Computed values

## an isolated pair of neutral Co and Bi atoms, lowest electronic state found, head-on collision, by centre-of-mass energy
scalar-relativistic r2SCAN results
remark: not checked against measurements
closest-approach distance at 1000 eV: 0.667 Å
closest-approach distance at 3000 eV: 0.4888 Å